| crystal | space group | system | functional | remark | result |
|---|---|---|---|---|---|
| Nb5CuAl4 | #123 | under biaxial strain of +0.8% in the (110) plane | DFT (LDA) | - | density of states within about 0.2 eV of the Fermi energy 0.596 states/eV per atom |
| SnBiTe3 | P21/m | - | DFT-r2SCAN | - | density of states within about 0.2 eV of the Fermi energy 0.411 states/eV per atom |
| Ba2CoLiN | #123 | in the unit cell of Ba2CoAgN | DFT-PBEsol | - | density of states within about 0.2 eV of the Fermi energy 0.548 states/eV per atom; G_Hill 27.74 GPa; modulus of elasticity (Hill average) 71.16 GPa; c11 98.56 GPa; c12 13.25 GPa; c13 17.44 GPa |
| LaPdPb2 | #63 | in the unit cell of LaPdSn2 | HSE12+SOC | doubtful: the k-mesh, or the interpolation on it, may be too coarse | density of states within about 0.2 eV of the Fermi energy 0.327 states/eV per atom |
| Mn2CoSi | I4/mmm | - | DFT (LDA) | - | density of states within about 0.2 eV of the Fermi energy 0.664 states/eV per atom; spin polarization P close to the Fermi level 86.92 %; G_Hill 121.9 GPa; modulus of elasticity (Hill average) 316.2 GPa; c11 448.1 GPa; c12 126.8 GPa |
| AuIn2Bi | #160 | - | DFT-HSE06 | - | density of states within about 0.2 eV of the Fermi energy 0.306 states/eV per atom; ⟨vF⟩ 11.07 10⁵ m/s |
| InAlAsSb | #123 | - | OFR2 | - | density of states within about 0.2 eV of the Fermi energy 0.552 states/eV per atom; ⟨vF⟩ 6.937 10⁵ m/s |
| AgAl | #221 | in the unit cell of AgIn | DFT-r2SCAN | - | density of states within about 0.2 eV of the Fermi energy 0.422 states/eV per atom; ⟨vF⟩ 10.79 10⁵ m/s |
| ScLiAlSn | #47 | - | DFT-r2SCAN | - | density of states within about 0.2 eV of the Fermi energy 0.269 states/eV per atom; ⟨vF⟩ 7.080 10⁵ m/s; G_Hill 53.83 GPa; modulus of elasticity (Hill average) 126.8 GPa; Poisson's ratio (Voigt–Reuss–Hill average) 0.178; aggregate compressional wave velocity VP 5.649 km/s |
| SrCaPt2Al6 | #38 | - | DFT-r2SCAN | - | density of states within about 0.2 eV of the Fermi energy 0.394 states/eV per atom |
| WTi5Al2 | #115 | - | DFT-r2SCAN | - | density of states within about 0.2 eV of the Fermi energy 1.123 states/eV per atom; spin polarization P close to the Fermi level 18.62 %; maximum local spin moment 0.424 Bohr magnetons |
| Au2CuIn4 | #166 | in the unit cell of Au2CuSn4 | DFT-PBEsol | - | density of states within about 0.2 eV of the Fermi energy 0.390 states/eV per atom |
| Au5Pt | #189 | - | rVV10 | - | density of states within about 0.2 eV of the Fermi energy 0.335 states/eV per atom |
| GaAlNBi | #31 | - | DFT (LDA) | - | density of states within about 0.2 eV of the Fermi energy 0.301 states/eV per atom |
| vanadium disilicide | #139 | in the unit cell of VGe2 | WC | - | density of states within about 0.2 eV of the Fermi energy 0.468 states/eV per atom; ⟨vF⟩ 4.573 10⁵ m/s |
| Sc2RuNi | #225 | - | DFT-PBEsol | - | density of states within about 0.2 eV of the Fermi energy 0.431 states/eV per atom; ⟨vF⟩ 4.355 10⁵ m/s |
| CdI2-type zirconium ditelluride | - | strained +2.4% in shear between [11-20] and [1-100] | HSE06+D3(BJ) | - | density of states within about 0.2 eV of the Fermi energy 0.136 states/eV per atom |
| MnPd8 | #139 | under biaxial strain of -1% in the (110) plane | HSE12 | - | density of states within about 0.2 eV of the Fermi energy 0.372 states/eV per atom; spin polarization P close to the Fermi level -57.56 %; maximum local spin moment 4.467 Bohr magnetons |
| Ti4MoGeSi2 | #44 | +2.4% (001) biaxial strain, out-of-plane dimension fixed | DFT-HSE06 | - | density of states within about 0.2 eV of the Fermi energy 0.459 states/eV per atom; E_strained − E_unstrained 17.05 meV/atom; average in-plane stress (tensile positive) 7.253 GPa |
| Ca2PtAu | #38 | +2.4% [100] uniaxial strain, lateral dimensions fixed | DFT-PBEsol | - | density of states within about 0.2 eV of the Fermi energy 0.355 states/eV per atom; ⟨vF⟩ 6.768 10⁵ m/s; E_strained − E_unstrained 3.910 meV/atom; σ_uniaxial (tensile > 0) 2.256 GPa |
| Ba2TiSnS6 | P4mm | -2.4% biaxial strain in the (001) plane, other dimensions held | DFT-PBEsol | - | density of states within about 0.2 eV of the Fermi energy 0.236 states/eV per atom |
| Sr5Pd | #123 | - | DFT-PBEsol | - | density of states within about 0.2 eV of the Fermi energy 0.905 states/eV per atom; G_Hill 8.68 GPa; modulus of elasticity (Hill average) 22.46 GPa; c11 46.59 GPa; c12 -0.43 GPa; c13 10.43 GPa |
| AsSe2 | #166 | in the unit cell of SbSe2 | rVV10 | doubtful: it relaxed to a cell whose proportions differ from the given one's by over 8% | density of states within about 0.2 eV of the Fermi energy 1.077 states/eV per atom |
| Ba2LaIrO6 | #12 | under biaxial strain of -0.5% in the (001) plane | DFT-r2SCAN | - | density of states within about 0.2 eV of the Fermi energy 0.352 states/eV per atom; spin polarization P close to the Fermi level -100 %; maximum local spin moment 1.199 Bohr magnetons; E_strained − E_unstrained 0.426 meV/atom; average in-plane stress (tensile positive) -0.729 GPa |